Relaxed structures from a DFT study of interstitial O near the interface of SiO2 on 4H-SiC(1-100)

They can include metastable forms and reference structures, such as a clean host or a free molecule. Learned potentials proposed many of the starting structures, and made any amorphous part.

A periodic cell (C80H4O70Si112, charge -2), relaxed in r2SCAN:
266
Lattice="12.3112 0 0 0 10.0772 0 -0.1149 0.7693 25.09" pbc="T T T"
Si 7.623 5.171 0.204
C 7.8 7.061 0.153
H 3.021 9.949 0.195
Si 4.522 5.236 0.297
Si 1.501 5.277 0.324
C 1.513 7.174 0.269
Si 10.744 5.127 0.371
C 10.765 7.016 0.362
Si 6.067 7.871 0.404
C 4.54 6.963 0.539
C 6.127 9.707 0.99
Si 3.015 2.743 1.145
C 6.115 4.564 1.102
Si 12.299 2.638 1.182
Si 6.134 2.725 1.177
Si 9.19 2.689 1.249
C 9.157 4.532 1.152
C 12.303 4.524 1.183
C 2.994 4.597 1.229
Si 3.091 7.694 1.214
Si 9.203 7.745 1.173
Si 12.295 7.738 1.193
C 3.036 9.588 1.232
C 9.184 9.643 1.161
C 12.227 9.618 1.212
Si 4.606 0.179 1.98
Si 7.62 0.155 2.029
C 4.566 2.085 2
Si 1.5 0.161 2.06
Si 10.711 0.172 2.098
C 1.519 2.049 2.057
C 7.649 2.059 2.088
C 10.748 2.069 2.096
Si 9.179 5.209 2.927
Si 6.123 5.281 2.886
C 9.218 7.104 2.944
Si 3.049 5.241 2.964
Si 12.291 5.191 2.959
C 3.019 7.12 3.017
C 6.171 7.099 2.994
C 12.29 7.091 2.965
Si 1.516 2.693 3.826
Si 4.581 2.706 3.787
Si 7.662 2.701 3.832
Si 10.745 2.697 3.848
C 4.593 4.586 3.814
C 7.659 4.582 3.82
C 10.734 4.583 3.832
Si 4.642 7.724 3.774
Si 7.644 7.717 3.807
Si 10.745 7.72 3.834
C 1.495 9.62 3.847
C 4.606 9.631 3.79
C 7.663 9.616 3.82
C 1.508 4.579 3.867
Si 1.509 7.731 3.866
C 10.734 9.61 3.86
Si 3.063 0.171 4.683
Si 6.128 0.175 4.684
Si 9.192 0.173 4.714
Si 12.278 0.176 4.725
C 3.052 2.069 4.705
C 6.12 2.072 4.696
C 9.208 2.07 4.734
C 12.283 2.072 4.73
Si 1.509 5.22 5.626
Si 4.599 5.232 5.573
Si 7.672 5.232 5.581
Si 10.744 5.221 5.601
C 4.596 7.124 5.609
C 7.704 7.12 5.626
C 10.754 7.112 5.625
C 1.503 7.112 5.655
Si 6.132 2.705 6.448
Si -0.03 2.704 6.488
Si 3.053 2.703 6.463
Si 9.216 2.704 6.492
C 3.062 4.592 6.505
C 6.131 4.592 6.471
C 9.215 4.591 6.498
C 12.273 4.591 6.517
Si -0.031 7.737 6.517
Si 3.068 7.736 6.49
Si 6.147 7.737 6.465
Si 9.219 7.74 6.502
C -0.029 9.626 6.511
C 3.056 9.627 6.482
C 6.141 9.629 6.478
C 9.218 9.63 6.505
C 4.598 2.076 7.331
Si 4.601 10.257 7.341
C 1.505 2.078 7.365
C 7.67 2.079 7.36
C 10.757 2.087 7.41
Si 1.516 10.261 7.366
Si 7.677 10.262 7.362
Si 10.753 10.266 7.391
Si 6.136 5.228 8.226
Si 3.067 5.225 8.278
Si 9.222 5.231 8.264
Si 12.271 5.227 8.286
C -0.031 7.119 8.313
C 3.07 7.119 8.292
C 6.16 7.119 8.256
C 9.231 7.123 8.293
Si 1.5 2.701 9.123
Si 4.607 2.708 9.072
Si 7.675 2.711 9.115
C 7.668 4.598 9.105
Si 4.638 7.734 9.138
C 4.61 9.619 9.123
C 7.693 9.636 9.15
Si 10.762 2.716 9.185
C 1.502 4.591 9.159
C 4.624 4.596 9.173
C 10.74 4.607 9.225
Si 1.525 7.745 9.158
Si 7.689 7.75 9.153
Si 10.744 7.751 9.197
C 1.513 9.633 9.159
C 10.767 9.641 9.183
C 3.066 2.051 9.914
C 6.122 2.074 9.962
C 9.206 2.083 10.026
Si 3.075 10.231 9.999
Si 6.142 10.267 9.989
Si 9.228 10.278 10.045
C -0.001 2.103 10.114
Si -0.011 10.276 10.078
Si 7.667 5.242 10.842
Si 1.502 5.243 10.915
C 1.534 7.134 10.945
C 4.684 7.121 10.934
C 7.699 7.14 10.949
Si 4.668 5.228 10.974
Si 10.737 5.266 11.02
C 10.731 7.158 11.014
Si 3.055 2.711 11.601
Si 6.086 2.685 11.706
C 3.055 4.596 11.744
Si 9.225 2.695 11.787
C 9.142 4.57 11.775
Si 3.129 7.705 11.771
Si -0.01 7.772 11.821
Si 6.191 7.808 11.833
C 3.091 9.577 11.794
C 6.155 9.682 11.765
C 9.24 9.702 11.846
Si 0.002 2.768 11.92
C 6.227 4.557 11.863
C -0.024 4.661 11.933
Si 9.194 7.824 11.88
C -0.001 9.637 11.886
C 1.631 2.071 12.64
C 4.534 2.098 12.586
C 7.621 2.125 12.63
Si 4.608 10.285 12.647
C 10.751 2.104 12.713
Si 1.586 10.248 12.67
Si 7.666 10.339 12.668
Si 10.784 10.31 12.787
O 8.725 4.947 13.151
O 3.312 6.929 13.224
O -0.045 7.117 13.331
Si 3.017 5.341 13.443
Si 7.182 4.452 13.516
O 6.398 7.509 13.471
O 8.994 7.575 13.519
Si 0.112 5.515 13.612
H 10.68 2.493 13.738
O 2.144 2.537 13.946
O 7.329 2.841 13.888
Si 3.789 2.786 14.113
H 4.641 9.835 14.055
O 1.594 5.258 14.198
O 7.627 9.738 14.19
O 1.74 9.804 14.22
O 4.034 4.413 14.321
Si 7.674 8.108 14.334
O 10.874 9.882 14.373
O 11.419 5.081 14.8
O 6.709 5.133 14.868
O 4.238 2.095 15.479
O 2.85 7.809 15.631
Si 1.818 9.063 15.643
O 7.682 7.844 15.93
Si 11.242 9.447 15.893
O 0.304 8.585 15.971
Si 11.361 4.703 16.369
Si 6.147 5.193 16.375
O 5.1 6.429 16.386
O 11.025 3.122 16.479
O 10.044 8.61 16.535
Si 4.022 7.562 16.732
O 2.354 10.132 16.751
O 11.485 0.637 16.858
Si 4.239 2.86 16.906
O 5.52 3.818 16.95
O 10.148 5.515 17.044
O 4.698 9.048 16.993
O 2.979 3.857 17.081
O 0.475 4.94 17.146
Si 8.589 8.396 17.195
O 7.437 5.329 17.292
Si 11.703 2.068 17.507
O 0.955 2.435 17.711
Si 3.69 10.161 17.686
Si 1.564 3.936 17.845
O 7.99 9.775 17.846
O 4.257 1.59 17.916
Si 8.84 5.601 17.997
O 3.204 7.149 18.073
O 8.719 7.211 18.329
O 11.065 2.246 18.972
O 8.985 4.442 19.126
O 3.364 9.569 19.153
O 1.87 4.339 19.373
Si 3.529 7.969 19.444
Si 8.22 10.301 19.403
O 9.784 9.864 19.579
O 8.026 1.872 19.721
O 5.104 7.581 19.666
Si 8.598 3.368 20.312
O 11.983 8.329 20.332
O 7.222 9.335 20.262
O 2.372 7.583 20.481
Si 11.306 2.288 20.582
Si 10.855 9.456 20.735
Si 6.122 8.231 20.778
Si 1.291 4.419 20.892
O 0.212 3.225 21.042
O 0.534 5.856 21.021
O 11.606 0.779 21.088
O 9.923 2.923 21.14
Si 0.861 7.446 21.066
O 7.734 4.345 21.324
O 6.818 6.928 21.469
O 4.992 9.125 21.52
O 9.876 8.952 21.893
O 2.503 4.171 21.954
Si 7.773 5.777 22.167
O 9.271 6.456 22.213
O 0.908 7.973 22.565
Si 9.532 7.868 23.022
Si 4.639 9.584 23.022
O 4.959 1.082 23.336
O 3.085 9.245 23.283
Si 2.785 4.491 23.537
O 7.388 5.477 23.71
Si 1.564 8.868 23.731
O 0.796 10.324 23.719
O 7.683 0.997 23.787
O 4.138 5.348 23.836
O 5.83 8.906 23.831
O 10.51 0.847 23.889
O 1.478 5.403 23.91
O 8.206 8.207 23.881
O 10.813 8.041 24.013
H 10.655 5.462 24.051
Si 6.178 1.312 24.415
Si 11.989 1.024 24.592
Si 9.083 1.212 24.593
O 2.824 3.214 24.585
O 6.093 2.904 24.742
O -0.106 2.646 24.789
O 9.139 2.83 24.834

A periodic cell (C80H4O70Si112, charge +2), relaxed in HSE06:
266
Lattice="12.3112 0 0 0 10.0772 0 -0.1149 0.7693 25.09" pbc="T T T"
Si 7.629 4.865 0.01
Si 4.512 5.297 0.177
C 1.468 7.21 0.218
C 4.638 7.22 0.179
H 3.03 10.068 0.185
Si 1.475 5.318 0.306
C 10.669 7.046 0.315
Si 10.737 5.145 0.368
O 7.611 7.562 0.544
C 6.085 4.596 1.001
Si 3.011 2.824 1.123
C 9.131 4.551 1.109
Si 3.024 7.798 1.143
Si 6.074 2.692 1.161
Si 12.294 2.678 1.16
C 12.292 4.571 1.172
C 3.027 4.717 1.188
Si 12.273 7.792 1.188
C 3.031 9.664 1.206
C 6.13 9.721 1.223
C 9.197 9.745 1.225
C 12.221 9.666 1.199
Si 9.186 2.694 1.252
Si 5.965 7.9 1.276
Si 9.321 7.937 1.298
C 1.519 2.12 2.029
C 4.527 2.149 2.018
Si 1.489 0.227 2.058
Si 7.646 0.246 2.145
Si 10.748 0.249 2.137
Si 4.545 0.265 2.072
C 7.622 2.124 2.084
C 10.747 2.127 2.085
Si 6.105 5.244 2.878
Si 9.16 5.241 2.912
C 12.268 7.134 2.935
C 3.035 7.174 2.923
C 6.106 7.15 2.931
C 9.19 7.151 2.932
Si 12.275 5.232 2.956
Si 3.031 5.285 2.957
Si 1.501 2.74 3.824
Si 4.554 2.749 3.819
C 1.5 4.63 3.839
C 4.579 4.636 3.794
C 7.634 4.637 3.794
C 10.709 4.632 3.803
Si 1.496 7.783 3.838
Si 4.553 7.79 3.848
C 1.486 9.67 3.828
C 4.572 9.678 3.829
Si 7.641 2.744 3.852
Si 10.734 2.745 3.854
Si 7.647 7.782 3.853
Si 10.752 7.771 3.862
C 7.657 9.661 3.87
C 10.729 9.657 3.867
Si 3.026 0.221 4.726
Si 6.105 0.225 4.737
Si 12.274 0.221 4.746
C 3.029 2.115 4.701
C 6.1 2.117 4.692
C 9.191 2.116 4.717
C 12.271 2.117 4.71
Si 9.198 0.22 4.76
Si 1.494 5.256 5.624
Si 4.578 5.257 5.593
Si 7.649 5.258 5.599
Si 10.724 5.256 5.603
C 7.661 7.148 5.597
C 10.733 7.145 5.609
C 1.498 7.15 5.606
C 4.576 7.152 5.597
Si 3.029 2.734 6.482
Si 6.113 2.733 6.472
Si 9.2 2.735 6.504
Si 12.266 2.737 6.494
C 3.042 4.624 6.487
C 6.111 4.621 6.458
C 9.194 4.623 6.474
C 12.256 4.625 6.489
Si 3.038 7.771 6.506
Si 6.121 7.776 6.491
Si 9.2 7.775 6.507
Si 12.272 7.772 6.514
C 3.031 9.659 6.487
C 6.12 9.661 6.488
C 9.205 9.661 6.51
C 12.271 9.659 6.503
C 4.576 2.104 7.322
C 7.654 2.106 7.348
C 1.485 2.106 7.355
C 10.741 2.115 7.392
Si 1.495 10.29 7.391
Si 4.576 10.287 7.368
Si 7.662 10.292 7.384
Si 10.744 10.295 7.411
Si 6.115 5.248 8.238
C 6.138 7.139 8.241
Si 3.046 5.246 8.285
Si 12.253 5.25 8.284
Si 9.203 5.252 8.267
C 3.05 7.14 8.273
C 9.206 7.145 8.265
C 12.266 7.142 8.284
Si 1.479 2.719 9.131
Si 4.585 2.726 9.082
Si 7.657 2.73 9.125
C 1.483 4.609 9.138
C 7.65 4.616 9.085
Si 4.615 7.753 9.146
C 4.589 9.636 9.12
C 7.676 9.655 9.142
Si 10.746 2.735 9.19
C 4.602 4.615 9.157
C 10.721 4.626 9.201
Si 1.505 7.765 9.161
Si 7.67 7.771 9.153
Si 10.726 7.771 9.188
C 1.494 9.651 9.157
C 10.753 9.659 9.177
C 3.045 2.065 9.903
C 6.103 2.088 9.947
C 9.19 2.099 10.011
Si 3.054 10.246 10.013
Si 6.124 10.283 9.994
Si 9.212 10.295 10.05
C -0.021 2.116 10.102
Si -0.027 10.29 10.094
Si 7.647 5.251 10.837
Si 1.482 5.252 10.911
C 1.515 7.142 10.928
C 4.664 7.129 10.919
C 7.68 7.15 10.924
Si 4.648 5.236 10.975
Si 10.716 5.274 11.014
C 10.71 7.168 10.982
Si 3.032 2.714 11.604
Si 6.065 2.688 11.704
C 3.034 4.602 11.728
Si 9.208 2.698 11.787
C 6.208 4.561 11.838
C 9.12 4.577 11.768
Si 3.111 7.712 11.769
Si -0.033 7.778 11.806
Si 6.174 7.819 11.821
C 3.074 9.583 11.787
C 6.138 9.692 11.753
C 9.222 9.712 11.832
Si -0.014 2.766 11.923
C -0.043 4.662 11.906
Si 9.175 7.836 11.861
C -0.016 9.642 11.885
C 1.613 2.064 12.649
C 4.512 2.105 12.573
C 7.602 2.13 12.624
Si 4.592 10.293 12.643
C 10.734 2.102 12.707
Si 1.575 10.234 12.697
Si 7.648 10.341 12.67
Si 10.764 10.307 12.792
O 8.697 4.952 13.119
O 3.29 6.937 13.215
O 12.229 7.11 13.299
Si 2.995 5.348 13.436
O 6.387 7.505 13.441
Si 7.159 4.454 13.497
O 8.978 7.569 13.483
Si 0.09 5.515 13.589
H 10.663 2.495 13.73
O 2.122 2.547 13.924
O 7.311 2.845 13.857
H 4.636 9.841 14.047
Si 3.763 2.79 14.11
O 1.569 5.266 14.169
O 1.762 9.723 14.225
O 7.611 9.719 14.178
O 4.005 4.412 14.306
Si 7.663 8.091 14.311
O 10.837 9.841 14.362
O 6.646 5.13 14.829
O 11.402 5.058 14.762
O 4.202 2.077 15.463
Si 1.795 8.988 15.663
O 2.82 7.723 15.751
O 7.68 7.778 15.897
O 0.268 8.514 15.938
Si 11.214 9.39 15.876
Si 11.385 4.645 16.32
O 11.073 3.059 16.404
Si 6.137 5.14 16.354
O 5.117 6.394 16.449
O 9.993 8.625 16.575
O 11.524 0.576 16.821
Si 4.036 7.514 16.813
O 2.317 10.062 16.773
Si 4.237 2.821 16.897
O 5.527 3.761 16.93
O 10.178 5.417 17.037
O 3.005 3.847 17.094
O 0.492 4.896 17.097
O 4.674 9.012 17.064
O 7.466 5.223 17.22
Si 8.551 8.274 17.198
Si 11.748 2.012 17.429
O 0.986 2.393 17.67
Si 3.648 10.131 17.704
Si 1.571 3.898 17.8
O 4.228 1.553 17.909
Si 8.852 5.471 17.943
O 7.814 9.534 17.956
O 3.354 7.091 18.231
O 8.729 7.071 18.31
O 11.099 2.166 18.9
O 8.967 4.279 19.061
O 3.309 9.576 19.199
O 1.823 4.302 19.348
O 9.705 9.763 19.549
Si 8.114 10.12 19.45
Si 3.486 8.005 19.552
O 7.953 1.689 19.68
O 11.987 8.224 20.124
Si 8.613 3.139 20.175
O 4.966 7.76 20.153
Si 11.333 2.171 20.494
O 7.184 9.249 20.524
Si 10.889 9.351 20.549
O 2.309 7.574 20.552
Si 1.236 4.354 20.839
O 11.631 0.645 20.985
O 0.196 3.131 21.034
O 0.473 5.787 21.019
Si 0.782 7.376 20.988
O 9.918 2.724 21.051
Si 6.227 8.041 21.092
O 7.745 4.045 21.246
O 7.043 6.644 21.328
O 9.999 8.688 21.734
O 2.451 4.167 21.937
Si 7.866 5.441 22.031
O 9.385 6.124 22.224
O 0.641 7.966 22.492
O 5.591 8.339 22.573
Si 9.728 7.585 22.792
O 2.969 8.962 23.139
Si 2.738 4.542 23.475
O 7.418 5.11 23.574
O 8.264 8.01 23.65
Si 1.414 8.818 23.61
Si 4.51 8.937 23.605
O 0.773 10.326 23.696
O 4.077 5.478 23.753
O 4.984 10.498 23.753
O 7.648 0.837 23.933
O 10.482 0.845 23.912
O 1.45 5.45 23.902
H 10.67 5.517 24.042
O 10.69 8.057 24.012
Si 6.163 1.124 24.589
Si 11.982 1.058 24.567
Si 9.076 1.232 24.617
O 2.865 3.311 24.568
C 7.763 7.475 24.653
O 5.971 2.729 24.771
O 12.19 2.676 24.773
O 9.07 2.846 24.826

A periodic cell (C80H4O70Si112, charge +1, net moment 1 μB), relaxed in HSE06:
266
Lattice="12.3112 0 0 0 10.0772 0 -0.1149 0.7693 25.09" pbc="T T T"
Si 4.532 5.305 0.18
C 1.468 7.213 0.228
C 4.649 7.228 0.184
H 3.033 10.07 0.189
Si 1.473 5.322 0.31
C 10.659 7.058 0.33
Si 10.72 5.157 0.368
O 7.641 7.54 0.589
C 6.093 4.596 1.007
Si 3.016 2.829 1.127
C 9.127 4.549 1.121
Si 3.035 7.801 1.141
Si 6.08 2.705 1.161
Si 12.29 2.684 1.163
C 12.289 4.575 1.172
C 3.031 4.722 1.187
Si 12.255 7.789 1.183
C 3.033 9.667 1.21
C 6.133 9.726 1.228
C 9.197 9.736 1.233
C 12.222 9.667 1.205
Si 9.188 2.707 1.255
Si 6.025 7.895 1.251
Si 9.259 7.905 1.271
C 1.52 2.124 2.031
C 4.53 2.151 2.022
Si 1.488 0.229 2.055
Si 7.651 0.249 2.142
Si 10.74 0.243 2.134
Si 4.553 0.266 2.067
C 7.624 2.126 2.087
C 10.748 2.123 2.091
Si 6.111 5.247 2.866
Si 9.16 5.243 2.904
C 12.269 7.136 2.939
C 3.038 7.176 2.926
C 6.11 7.154 2.93
C 9.195 7.153 2.944
Si 12.273 5.235 2.952
Si 3.035 5.288 2.954
Si 1.503 2.742 3.821
Si 7.643 2.747 3.847
Si 4.557 2.751 3.815
C 1.501 4.632 3.84
C 4.582 4.639 3.796
C 7.635 4.638 3.799
C 10.711 4.633 3.807
Si 1.497 7.784 3.832
Si 4.562 7.791 3.838
C 1.488 9.672 3.829
C 4.575 9.68 3.83
Si 10.736 2.746 3.85
Si 7.653 7.778 3.85
Si 10.746 7.769 3.856
C 7.658 9.661 3.873
C 10.731 9.657 3.871
Si 3.029 0.222 4.721
Si 6.108 0.225 4.732
Si 12.274 0.221 4.741
C 3.031 2.117 4.703
C 6.101 2.118 4.694
C 9.193 2.117 4.72
C 12.274 2.118 4.713
Si 9.199 0.22 4.756
Si 1.496 5.258 5.619
Si 4.581 5.259 5.587
Si 7.651 5.259 5.593
Si 10.726 5.257 5.597
C 7.663 7.149 5.602
C 10.737 7.147 5.612
C 1.5 7.152 5.607
C 4.579 7.154 5.597
Si 3.031 2.736 6.478
Si 6.115 2.735 6.467
Si 9.202 2.736 6.499
Si 12.268 2.738 6.49
C 3.045 4.626 6.488
C 6.112 4.623 6.46
C 9.196 4.625 6.477
C 12.258 4.627 6.491
Si 3.041 7.772 6.5
Si 6.123 7.776 6.487
Si 9.203 7.775 6.503
Si 12.273 7.772 6.51
C 3.034 9.661 6.488
C 6.122 9.663 6.489
C 9.207 9.662 6.512
C 12.273 9.66 6.504
C 4.578 2.106 7.323
C 7.656 2.108 7.349
C 1.487 2.108 7.356
C 10.743 2.116 7.394
Si 1.497 10.291 7.387
Si 4.578 10.288 7.364
Si 7.664 10.293 7.38
Si 10.746 10.295 7.406
Si 6.117 5.25 8.234
C 6.14 7.141 8.243
Si 3.049 5.248 8.281
Si 9.205 5.254 8.262
Si 12.256 5.251 8.281
C 3.053 7.142 8.273
C 9.208 7.146 8.267
C 12.269 7.143 8.285
Si 1.481 2.721 9.127
Si 4.587 2.728 9.079
Si 7.659 2.731 9.121
C 1.485 4.611 9.138
C 7.652 4.618 9.086
Si 4.617 7.755 9.143
C 4.591 9.638 9.12
C 7.678 9.656 9.142
Si 10.748 2.736 9.186
C 4.604 4.616 9.157
C 10.723 4.628 9.203
Si 1.507 7.766 9.158
Si 7.672 7.772 9.151
Si 10.729 7.772 9.185
C 1.496 9.652 9.157
C 10.755 9.661 9.177
C 3.047 2.067 9.903
C 6.105 2.09 9.947
C 9.192 2.1 10.011
Si 3.056 10.248 10.01
Si 6.126 10.285 9.991
Si 9.214 10.296 10.047
C -0.019 2.118 10.102
Si -0.025 10.291 10.09
Si 7.649 5.253 10.835
Si 1.484 5.253 10.908
C 1.517 7.144 10.928
C 4.667 7.13 10.92
C 7.682 7.152 10.924
Si 4.649 5.237 10.971
Si 10.717 5.275 11.011
C 10.712 7.169 10.982
Si 3.034 2.715 11.602
Si 6.067 2.69 11.701
C 3.036 4.603 11.727
Si 9.21 2.7 11.785
C 6.209 4.563 11.837
C 9.121 4.579 11.769
Si 3.113 7.713 11.766
Si -0.031 7.779 11.805
Si 6.177 7.821 11.82
C 3.076 9.585 11.785
C 6.14 9.694 11.752
C 9.224 9.713 11.831
Si -0.013 2.767 11.919
C -0.041 4.663 11.906
Si 9.177 7.837 11.859
C -0.014 9.642 11.884
C 1.615 2.066 12.647
C 4.514 2.107 12.573
C 7.604 2.132 12.623
Si 4.594 10.295 12.641
C 10.736 2.103 12.706
Si 1.577 10.236 12.693
Si 7.65 10.342 12.667
Si 10.766 10.307 12.79
O 8.697 4.954 13.121
O 3.293 6.938 13.213
O 12.231 7.11 13.298
Si 2.998 5.349 13.432
O 6.39 7.509 13.442
Si 7.159 4.456 13.496
O 8.98 7.572 13.482
Si 0.092 5.515 13.588
H 10.666 2.495 13.729
O 2.123 2.547 13.924
O 7.313 2.847 13.857
H 4.637 9.844 14.045
Si 3.765 2.791 14.108
O 1.572 5.268 14.167
O 1.763 9.727 14.222
O 7.614 9.722 14.177
O 4.005 4.414 14.305
Si 7.666 8.094 14.313
O 10.84 9.841 14.36
O 6.639 5.131 14.826
O 11.409 5.058 14.766
O 4.204 2.079 15.462
O 2.827 7.725 15.738
Si 1.799 8.988 15.658
O 7.684 7.781 15.897
O 0.273 8.511 15.931
Si 11.218 9.388 15.874
Si 11.392 4.642 16.324
O 11.085 3.055 16.401
Si 6.14 5.141 16.355
O 5.116 6.392 16.455
O 9.998 8.621 16.571
O 11.534 0.575 16.814
Si 4.032 7.513 16.813
O 2.321 10.062 16.768
Si 4.24 2.82 16.898
O 5.531 3.759 16.928
O 10.183 5.411 17.038
O 3.011 3.849 17.097
O 0.498 4.893 17.101
O 4.673 9.009 17.061
O 7.475 5.22 17.209
Si 8.557 8.272 17.203
Si 11.758 2.009 17.431
O 0.998 2.39 17.663
Si 3.648 10.126 17.707
Si 1.578 3.896 17.809
O 4.23 1.549 17.905
Si 8.856 5.46 17.947
O 7.824 9.532 17.956
O 3.327 7.095 18.218
O 8.735 7.063 18.306
O 11.114 2.164 18.898
O 8.969 4.258 19.046
O 3.301 9.573 19.196
O 1.832 4.294 19.354
O 9.714 9.754 19.546
Si 8.121 10.104 19.463
Si 3.481 7.997 19.55
O 7.959 1.678 19.691
O 4.976 7.748 20.099
O 11.982 8.216 20.138
Si 8.616 3.135 20.187
Si 11.342 2.162 20.496
O 7.185 9.221 20.513
O 2.306 7.57 20.551
Si 10.881 9.34 20.575
Si 1.244 4.351 20.85
O 9.93 2.72 21.047
O 0.209 3.123 21.031
O 0.481 5.78 21.02
Si 0.778 7.373 21.004
O 11.64 10.716 20.98
Si 6.216 8.015 21.086
O 7.759 4.05 21.242
O 6.987 6.597 21.317
O 9.987 8.716 21.754
O 2.459 4.166 21.945
Si 7.86 5.443 22.058
O 9.346 6.172 22.245
O 0.653 7.963 22.503
O 5.518 8.344 22.517
Si 9.601 7.661 22.844
O 2.96 8.983 23.16
Si 2.746 4.548 23.485
O 8.137 8.083 23.529
O 7.424 5.042 23.583
Si 1.409 8.822 23.626
Si 4.508 8.938 23.608
O 0.764 10.329 23.7
O 4.084 5.48 23.757
O 4.994 10.495 23.755
O 10.481 0.85 23.917
O 7.649 0.86 23.936
O 1.456 5.452 23.904
H 10.663 5.508 24.05
O 10.665 8.049 24.015
Si 6.166 1.129 24.595
Si 11.976 1.059 24.576
Si 9.075 1.231 24.632
O 2.867 3.312 24.573
C 7.623 7.452 24.567
O 5.957 2.731 24.777
O 12.193 2.677 24.778
O 9.083 2.844 24.838
Si 7.52 5.692 25.073
